Crystal; System; Theory; Remark; Result
amorphous InGaZnO4 of low density (5.53 g/cm³); "O atom (bonded to 1 Ga and 2 Zn; to 2 Ga and 1 Zn without the defect; 3.73 Å from the defect) at an O vacancy (charge +2; the missing O was bonded to 2 In, 1 Ga and 1 Zn; nearest metals Ga at 2.2 Å, In at 2.3 Å, In at 2.6 Å, Zn at 3.7 Å and Zn at 3.7 Å)"; LAK on r²SCAN geometries; "such values missed their lab check; a learned potential made the glass; includes a lasting rearrangement of the glass"; quadrupole coupling C_Q of ¹⁷O 3.81 MHz
methylated a-SiO2 (SiOCH model) with 2.8 Si-CH3 and 1.4 OH per nm²; reaction OH* + toluidine → C7H8N* + H2O (toluidine = p-toluidine), supercell area of 1.45 nm²; optB88-vdW//r²SCAN+rVV10; "not checked against measurements; one patch of a glass that a learned potential made; the slab may have a lower form"; "reaction energy (from the separated reactants to the adsorbed products) -0.34 eV; reaction energy (from the separated reactants to the separated products) 0.01 eV; desorption energy of the gaseous product 0.36 eV"